rev-vdW-DF2 run on SiH3Cl adsorbed on Si-terminated MnP-type RhSi(011) (axes b < a < c) precovered with 4.4 CH2CHCH2 per nm², supercell area of 1.58 nm² (remark: an adsorbed state may be short-lived) finished: longest Si-H bond length in the adsorbate = 1.49 angstrom, Si-Cl bond length of the adsorbed species = 2.08 angstrom